Computed values

With r²SCAN+U, we obtain for FeP₄O₁₁ in P2₁/c a mean electron effective mass of 0.69 electron masses.